Calculated properties

Q: What does rev-vdW-DF2 give for HCOOH on the (111) surface of iridium precovered with 2.9 PF₃ species per nm² (periodic surface cell of 1.03 square nanometres) (remark: this method missed its lab check on clean surfaces)?
A: The adsorption energy (negative values indicate binding) is -0.76 eV and the change in adsorption energy relative to the clean surface (positive = weaker binding) is -0.02 eV.